Calculations on a (001)-oriented SrTiO$_{3}$/BaZrO$_{3}$ perovskite superlattice (3 and 1 cation planes in turn, stress-free, space group Pc, pseudocubic axes a ≤ b) with PBEsol on r2SCAN+rVV10 geometries (remark: not checked against measurements) yield an average a-axis dynamical effective charge of strontium of 2.56 e, an average Z*$_{bb}$(Sr) of 2.56 e, a mean Sr Born charge Z* parallel to the c axis of 2.53 e, an average a-axis dynamical effective charge of barium of 2.73 e, an average Z*$_{bb}$(Ba) of 2.73 e and a mean Ba Born charge Z* parallel to the c axis of 2.91 e.
With PBEsol on r2SCAN+rVV10 geometries, we obtain for perovskite SrTiO$_{3}$ with 1 Ti substituting for Sr and 1 Sr vacancy per 8 formula units (lowest-energy configuration found, zero stress, space group P1, pseudocubic axes with a ≤ b ≤ c) (remark: not checked against measurements; functionals give different space groups) an average a-axis dynamical effective charge of strontium of 2.52 e, an average Z*$_{bb}$(Sr) of 2.54 e, a mean Sr Born charge Z* parallel to the c axis of 2.63 e, an average a-axis dynamical effective charge of titanium of 6.18 e, an average Z*$_{bb}$(Ti) of 6.39 e and a mean Ti Born charge Z* parallel to the c axis of 5.20 e.
Calculations on a (001)-oriented SrTiO$_{3}$/SrHfO$_{3}$ perovskite superlattice (1 and 1 cation planes in turn, stress-free, space group Pc, pseudocubic axes a ≤ b) with PBEsol on r2SCAN+rVV10 geometries (remark: not checked against measurements; its symmetry isn't settled) yield an average a-axis dynamical effective charge of strontium of 2.50 e, an average Z*$_{bb}$(Sr) of 2.50 e, a mean Sr Born charge Z* parallel to the c axis of 2.60 e, an average a-axis dynamical effective charge of titanium of 6.25 e, an average Z*$_{bb}$(Ti) of 6.25 e and a mean Ti Born charge Z* parallel to the c axis of 6.09 e.
Calculations on perovskite-structured SrSnO$_{3}$ ((110)-oriented film under +2% biaxial strain, Pnma phase, pseudocubic axes with a ≤ b) with PBEsol on r2SCAN+rVV10 geometries (remark: not checked against measurements) yield an average a-axis dynamical effective charge of strontium of 2.53 e, an average Z*$_{bb}$(Sr) of 2.53 e, a mean Sr Born charge Z* parallel to the c axis of 2.53 e, an average a-axis dynamical effective charge of tin of 4.29 e, an average Z*$_{bb}$(Sn) of 4.29 e and a mean Sn Born charge Z* parallel to the c axis of 4.36 e.
Calculations on RP Sr$_{3}$Zr$_{2}$O$_{7}$ ((001) film at -2% biaxial strain, space group Cmc21, the ideal Ruddlesden-Popper cell's axes a ≤ b) with PBEsol on r2SCAN+rVV10 geometries (remark: not checked against measurements) yield an average a-axis dynamical effective charge of strontium of 2.40 e, an average Z*$_{bb}$(Sr) of 2.40 e, a mean Sr Born charge Z* parallel to the c axis of 2.68 e, an average a-axis dynamical effective charge of zirconium of 5.92 e, an average Z*$_{bb}$(Zr) of 5.92 e and a mean Zr Born charge Z* parallel to the c axis of 5.23 e.
Calculations on the 4-formula-unit perovskite SrTiO$_{3}$ cell containing 2 Al in place of Ti and 1 vacant O site (lowest-energy configuration found, zero stress, space group P4/mmm, pseudocubic axes with a ≤ b ≤ c) with PBEsol on r2SCAN+rVV10 geometries (remark: not checked against measurements) yield an average a-axis dynamical effective charge of strontium of 2.43 e, an average Z*$_{bb}$(Sr) of 2.43 e, a mean Sr Born charge Z* parallel to the c axis of 2.71 e, an average a-axis dynamical effective charge of aluminum of 4.02 e, an average Z*$_{bb}$(Al) of 4.02 e and a mean Al Born charge Z* parallel to the c axis of 2.15 e.
With PBEsol on r2SCAN+rVV10 geometries, we obtain for a (111)-oriented SrTiO$_{3}$/SrZrO$_{3}$ perovskite superlattice (period of 3 + 1 cation planes, relaxed to zero stress, P$\bar{1}$, pseudocubic frame with a ≤ b ≤ c) (remark: not checked against measurements) an average a-axis dynamical effective charge of strontium of 2.49 e, an average Z*$_{bb}$(Sr) of 2.50 e, a mean Sr Born charge Z* parallel to the c axis of 2.58 e, an average a-axis dynamical effective charge of titanium of 7.00 e, an average Z*$_{bb}$(Ti) of 6.91 e and a mean Ti Born charge Z* parallel to the c axis of 6.92 e.
Calculations on perovskite SrTiO$_{3}$ with 4 Sr replaced by Ca in a supercell of 8 formula units (epitaxial (001) film, in-plane biaxial strain of +2%, single quasirandom supercell in space group Pm, a ≤ b in pseudocubic notation) with PBEsol on r2SCAN+rVV10 geometries (remark: not checked against measurements; for one orientation of the dopants) yield an average a-axis dynamical effective charge of strontium of 2.67 e, an average Z*$_{bb}$(Sr) of 2.58 e, a mean Sr Born charge Z* parallel to the c axis of 2.45 e, an average a-axis dynamical effective charge of calcium of 2.49 e, an average Z*$_{bb}$(Ca) of 2.57 e and a mean Ca Born charge Z* parallel to the c axis of 2.55 e.
With PBEsol on r2SCAN+rVV10 geometries, we obtain for perovskite SrTiO3 with 1 Ga for Ti and 1 Nb for Ti in 8 formula units (lowest arrangement found, stress-free, space group P1, pseudocubic axes a ≤ b ≤ c) (remark: not checked against measurements) an average a-axis dynamical effective charge of strontium of 2.53 e, an average Z*$_{bb}$(Sr) of 2.53 e, a mean Sr Born charge Z* parallel to the c axis of 2.59 e, an average a-axis dynamical effective charge of titanium of 6.73 e, an average Z*$_{bb}$(Ti) of 6.73 e and a mean Ti Born charge Z* parallel to the c axis of 7.14 e.
With PBEsol on r2SCAN+rVV10 geometries, we obtain for SrHfO$_{3}$ perovskite (1 Y replacing Hf, 1 H interstitial, 8-f.u. cell) (lowest-energy configuration found, zero stress, space group P1, pseudocubic axes with a ≤ b ≤ c) (remark: not checked against measurements) an average a-axis dynamical effective charge of strontium of 2.43 e, an average Z*$_{bb}$(Sr) of 2.54 e, a mean Sr Born charge Z* parallel to the c axis of 2.53 e, an average a-axis dynamical effective charge of hafnium of 5.67 e, an average Z*$_{bb}$(Hf) of 5.47 e and a mean Hf Born charge Z* parallel to the c axis of 5.62 e.
With PBEsol on r2SCAN+rVV10 geometries, we obtain for perovskite SrTiO$_{3}$ with 1 Mg and 2 Nb both substituting for Ti per 4 formula units (lowest-energy configuration found, zero stress, space group P1, pseudocubic axes with a ≤ b ≤ c) (remark: not checked against measurements) an average a-axis dynamical effective charge of strontium of 2.55 e, an average Z*$_{bb}$(Sr) of 2.55 e, a mean Sr Born charge Z* parallel to the c axis of 2.58 e, an average a-axis dynamical effective charge of niobium of 6.78 e, an average Z*$_{bb}$(Nb) of 6.75 e and a mean Nb Born charge Z* parallel to the c axis of 6.76 e.
Calculations on RP Sr$_{5}$Ti$_{4}$O$_{13}$ ((001) film clamped to the lattice of SrMoO3, space group Cmc21, the ideal Ruddlesden-Popper cell's axes a ≤ b) with PBEsol on r2SCAN+rVV10 geometries (remark: not checked against measurements) yield an average a-axis dynamical effective charge of strontium of 2.49 e, an average Z*$_{bb}$(Sr) of 2.49 e, a mean Sr Born charge Z* parallel to the c axis of 2.64 e, an average a-axis dynamical effective charge of titanium of 6.48 e, an average Z*$_{bb}$(Ti) of 6.48 e and a mean Ti Born charge Z* parallel to the c axis of 6.42 e.